scalar-relativistic r2SCAN gives an isolated neutral Be–Al atom pair (head-on impact, CM-frame energies, lowest electronic state obtained) (remark: not checked against measurements) a r_min(E = 1 eV) of 1.710 angstrom, a r_min(E = 3 eV) of 1.533 angstrom, a r_min(E = 10 eV) of 1.244 angstrom, a r_min(E = 30 eV) of 0.905 angstrom, a r_min(E = 100 eV) of 0.614 angstrom and a r_min(E = 300 eV) of 0.415 angstrom.
scalar-relativistic LDA gives an isolated neutral S–Zr atom pair (head-on impact, CM-frame energies, lowest electronic state obtained) (remark: not checked against measurements) a r_min(E = 1000 eV) of 0.531 angstrom and a r_min(E = 3000 eV) of 0.3597 angstrom.
scalar-relativistic PBE0 gives an isolated neutral Co–Ni atom pair (head-on impact, CM-frame energies, lowest electronic state obtained) (remark: not checked against measurements) a r_min(E = 1 eV) of 1.673 angstrom, a r_min(E = 3 eV) of 1.556 angstrom, a r_min(E = 10 eV) of 1.367 angstrom, a r_min(E = 30 eV) of 1.162 angstrom, a r_min(E = 100 eV) of 0.933 angstrom and a r_min(E = 300 eV) of 0.721 angstrom.
scalar-relativistic Hartree-Fock predicts that an isolated pair of neutral P and Re atoms (lowest electronic state found, head-on collision, by centre-of-mass energy) (remark: not checked against measurements; lacks spin-orbit coupling, which matters here) has a r_min(E = 1 eV) of 1.933 angstrom, a r_min(E = 3 eV) of 1.789 angstrom, a r_min(E = 10 eV) of 1.565 angstrom, a r_min(E = 30 eV) of 1.335 angstrom, a r_min(E = 100 eV) of 1.055 angstrom and a r_min(E = 300 eV) of 0.813 angstrom.
scalar-relativistic CCSD(T) predicts that an isolated neutral Ca–Ta atom pair (head-on impact, CM-frame energies, lowest electronic state obtained) (remark: not checked against measurements; lacks spin-orbit coupling, which matters here; less sure, as one determinant describes the pair poorly) has a r_min(E = 1 eV) of 2.290 angstrom.
scalar-relativistic MP2 predicts that an isolated pair of neutral Si and Hf atoms (lowest electronic state found, head-on collision, by centre-of-mass energy) (remark: not checked against measurements; lacks spin-orbit coupling, which matters here) has a r_min(E = 30 eV) of 1.303 angstrom and a r_min(E = 100 eV) of 1.036 angstrom.
scalar-relativistic LDA predicts that an isolated neutral Cs–Hg atom pair (head-on impact, CM-frame energies, lowest electronic state obtained) (remark: not checked against measurements) has a r_min(E = 1000 eV) of 0.783 angstrom and a r_min(E = 3000 eV) of 0.576 angstrom.
scalar-relativistic CCSD(T) gives an isolated neutral C–Ru atom pair (head-on impact, CM-frame energies, lowest electronic state obtained) (remark: not checked against measurements) a r_min(E = 1000 eV) of 0.4029 angstrom and a r_min(E = 3000 eV) of 0.2599 angstrom.
scalar-relativistic r2SCAN gives an isolated neutral Cr–Rh atom pair (head-on impact, CM-frame energies, lowest electronic state obtained) (remark: not checked against measurements) a r_min(E = 1 eV) of 1.645 angstrom, a r_min(E = 3 eV) of 1.563 angstrom, a r_min(E = 10 eV) of 1.411 angstrom, a r_min(E = 30 eV) of 1.233 angstrom, a r_min(E = 100 eV) of 1.010 angstrom and a r_min(E = 300 eV) of 0.802 angstrom.
scalar-relativistic PBE0 gives an isolated pair of neutral C and La atoms (lowest electronic state found, head-on collision, by centre-of-mass energy) (remark: not checked against measurements) a r_min(E = 1000 eV) of 0.4385 angstrom and a r_min(E = 3000 eV) of 0.2799 angstrom.
scalar-relativistic LDA predicts that an isolated neutral B–As atom pair (head-on impact, CM-frame energies, lowest electronic state obtained) (remark: not checked against measurements) has a r_min(E = 1000 eV) of 0.3449 angstrom and a r_min(E = 3000 eV) of 0.208 angstrom.
scalar-relativistic Hartree-Fock gives an isolated neutral O–Tl atom pair (head-on impact, CM-frame energies, lowest electronic state obtained) (remark: not checked against measurements) a r_min(E = 1000 eV) of 0.503 angstrom and a r_min(E = 3000 eV) of 0.3385 angstrom.